Simulation summary

Mo at the Σ5 (001) twist grain boundary in fcc Rh, substituting on the most compressed Rh site, one solute atom per 0.72 nm² by r²SCAN (remark: this method missed its lab check) -> energy of the segregated solute minus that of the solute on a substitutional site in bulk Rh 0.05 eV